Pd3 Zn5 (Fmmm) by r²SCAN → ρλ product along the least favorable axis 12.5 ×10⁻¹⁶ Ω m²
Ba2 Cu1 Pt3 Sn4 (P4̄m2) by r²SCAN → ρλ product along the least favorable axis 32.8 ×10⁻¹⁶ Ω m²
Fe2 Ge1 (P6̄2m) by r²SCAN → ρλ product along the least favorable axis 28.1 ×10⁻¹⁶ Ω m², transport spin polarization 74 %
Ca1 Pt2 Si4 (Pnma) by r²SCAN → ρλ product along the least favorable axis 81.3 ×10⁻¹⁶ Ω m²
Ag1 Ga1 Ni2 (P4/mmm) by r²SCAN → ρλ product along the least favorable axis 26.0 ×10⁻¹⁶ Ω m²
La5 Mg1 (P4/mmm) by r²SCAN → ρλ product along the least favorable axis 32.1 ×10⁻¹⁶ Ω m²
Au1 Mg2 Sn1 (P4/mmm) by r²SCAN → ρλ product along the least favorable axis 10.9 ×10⁻¹⁶ Ω m²
Mn1 Ru3 V4 (P4/mmm) by r²SCAN → ρλ product along the least favorable axis 13.3 ×10⁻¹⁶ Ω m², transport spin polarization 31 %
Hf3 In4 Mg1 (Pmna) by r²SCAN → ρλ product along the least favorable axis 34.9 ×10⁻¹⁶ Ω m²
Ba2 Pt1 Sn3 (Fmmm) by r²SCAN → ρλ product along the least favorable axis 76.4 ×10⁻¹⁶ Ω m²
F6 Mg1 Na1 Zn1 (P4₂nm) by r²SCAN → ρλ product along the least favorable axis 111 ×10⁻¹⁶ Ω m², transport spin polarization -100 %
Co1 Cr1 Ru1 (P2₁/m) by r²SCAN → ρλ product along the least favorable axis 11.7 ×10⁻¹⁶ Ω m², transport spin polarization 18 %
Zr2Ni2In (P4/mbm) by r²SCAN → ρλ product along the least favorable axis 29.3 ×10⁻¹⁶ Ω m²
B6 Cr1 Mn2 (Immm) by r²SCAN → ρλ product along the least favorable axis 78.2 ×10⁻¹⁶ Ω m²
B1 S1 Zr2 (P6₃/mmc) by r²SCAN → ρλ product along the least favorable axis 93.7 ×10⁻¹⁶ Ω m²
Rh2 Ti3 V1 (Cmmm) by r²SCAN → ρλ product along the least favorable axis 37.9 ×10⁻¹⁶ Ω m²
P2 Pd8 Sn1 (C2/m) by r²SCAN → ρλ product along the least favorable axis 19.3 ×10⁻¹⁶ Ω m²
Au1 Ni1 Pd2 (R3̄m) by r²SCAN → ρλ product along the least favorable axis 15.6 ×10⁻¹⁶ Ω m², transport spin polarization 23 %
Ca1 Ga2 Sr2 (P4/mbm) by r²SCAN → ρλ product along the least favorable axis 27.7 ×10⁻¹⁶ Ω m², transport spin polarization -4 %
In1 Mn1 Na2 Se4 (P2/m) by r²SCAN → ρλ product along the least favorable axis 153 ×10⁻¹⁶ Ω m², transport spin polarization 100 %
Bi2 Ti3 (R3̄m) by r²SCAN → ρλ product along the least favorable axis 62.3 ×10⁻¹⁶ Ω m²
RhPt2Zn6 (C2/m) by r²SCAN → ρλ product along the least favorable axis 18.7 ×10⁻¹⁶ Ω m²
B2 Os1 Ta2 (P4/mnc) by r²SCAN → ρλ product along the least favorable axis 19.0 ×10⁻¹⁶ Ω m²
BaMg2AgAu4 (R-3m) by r²SCAN → ρλ product along the least favorable axis 60.6 ×10⁻¹⁶ Ω m²
ordered MgGa₀.₈Al₀.₂ (P4/mmm) by r²SCAN → ρλ product along the least favorable axis 10.1 ×10⁻¹⁶ Ω m²
Cl4 F2 Os1 (P1̄) by r2SCAN+rVV10 → ρλ product along the least favorable axis 133 ×10⁻¹⁶ Ω m², transport spin polarization 100 %
Ag3 Al1 Ga6 (P3̄m1) by r²SCAN → ρλ product along the least favorable axis 18.8 ×10⁻¹⁶ Ω m²
Ag1 Ti1 Zn6 (Amm2) by r²SCAN → ρλ product along the least favorable axis 27.9 ×10⁻¹⁶ Ω m²
CsAg2P2Se6 (P-1) by r2SCAN+rVV10 → ρλ product along the least favorable axis 191 ×10⁻¹⁶ Ω m²
Co7 Ni2 Y3 (R3̄m) by r²SCAN → ρλ product along the least favorable axis 15.7 ×10⁻¹⁶ Ω m², transport spin polarization 44 %
Y3NiRh2In3 (P-62m) by r²SCAN → ρλ product along the least favorable axis 27.9 ×10⁻¹⁶ Ω m²
LaPtGa2Al (Imm2) by r²SCAN → ρλ product along the least favorable axis 18.6 ×10⁻¹⁶ Ω m²